Calculated properties

rhombohedral PuHo3Tl4S8 (space group R-3m) by r²SCAN+rVV10 shifted to the HSE06 gap → refractive index for 589 nm light polarised normal to the c axis 2.56, refractive index n_c at 589 nm 2.58
orthorhombic URb2F8 (space group Imm2) by r²SCAN shifted to the HSE06 gap + spin-orbit coupling → a-axis refractive index at 589 nm 1.62, real part of the refractive index for E ∥ b at 589 nm 1.65, refractive index n_c at 589 nm 1.60